Calculated properties

DFT-HSE06 predicts that h-BN (monolayer, free-standing), defect: Co_B (remark: such sites, shapes and spins missed their lab check) has a nearest-neighbour Co–N distance in charge state +1 of 1.77 Å, a net Bader charge of Co in the +1 charge state of 1.28 e, a spin magnetic moment per supercell, charge state 0 of 0.0 μB, a nearest-neighbour Co–N distance in charge state 0 of 1.75 Å, a net Bader charge of Co in the 0 charge state of 1.13 e and a spin magnetic moment per supercell, charge state -1 of 3 μB.